At the HSE06 on r2SCAN+rVV10 geometries level, non-polar orthorhombic HfO<sub>2</sub> (space group Pbcn) doped with 9.38 cat.% Pb and charge-balanced by oxygen vacancies on 4.69% of oxygen sites (fully relaxed Hf<sub>29</sub>Pb<sub>3</sub>O<sub>61</sub> supercell, one special quasi-random structure) (remark: not checked against measurements) shows a highest occupied state relative to that of the ferroelectric Pca2_1 phase (anion alignment) of -0.24 eV and a conduction band minimum relative to that of the polar Pca21 phase (aligned at the anions) of 0.10 eV.
At the RPBE on r2SCAN+rVV10 geometries level, an MFM capacitor at V = 0 (film: Pca21 Hf<sub>0.5</sub>Zr<sub>0.5</sub>O<sub>2</sub> (001), both electrodes: Mo (110)) (8 cation planes thick, ordered alloy, bcc Mo strained to fit the film, abrupt single-domain model, polarization counted from cubic fluorite, with Ta in place of all the outermost cations and 1/2 O added for each outermost cation at its top interface, polarized toward the top interface) (remark: not checked against measurements) shows a change in conduction band offset at the top electrode relative to the stoichiometric interface of -0.18 eV.
At the r2SCAN+rVV10 level, SiCl4 adsorbed on chlorinated α-Al2O3(0001), with 5.1 terminal Cl and 5.1 bridging OH per nm² (not dissociated, surface concentration 0.73E14 cm-2) (remark: not checked against measurements) shows an adsorption energy (negative if bound) of -0.23 eV.
According to RPBE + a wind-force scattering model, the jump of one solute Re atom into a neighboring Nb vacancy in Nb [Im-3m] (2.86 Å jump with fractional vector 0.5, 0.5, 0.5) (remark: the same calculation in r2SCAN missed its lab check; its sign is often wrong in transition metals) has an electron-wind coefficient K = Z*<sub>wind</sub> ρ for current along the jump (negative for a push along the electron flow) of 105 uOhm cm.